| Compound | System | Method | Remark | Minimum Ag–F interatomic distance in charge state +3 [Å] | Ag dopant offset from the lattice site at q = +3 [Å] | Minimum Ag–F interatomic distance in charge state +1 [Å] | Ag dopant offset from the lattice site at q = +1 [Å] | Minimum Ag–F interatomic distance in charge state 0 [Å] | Ag dopant offset from the lattice site at q = 0 [Å] |
|---|---|---|---|---|---|---|---|---|---|
| β-yttrium fluoride | Ag(Y) | DFT (r2SCAN) | this charge state isn't settled | 1.92 | 0.57 | 1.97 | 0.39 | 2.08 | 0.38 |